Calculated properties

Q: What does MS2 give for orthorhombic In3P2As (C222) (remark: doubtful: it includes the strain energy of another functional's geometry)?
A: The ΔHf is -0.21 eV/atom.

Q: What does DFT (PBEsol) give for tetragonal SbCrO3 (P4mm) (at 6 GPa)?
A: The maximum spin magnetic moment on a single atom is 2.641 μ_B.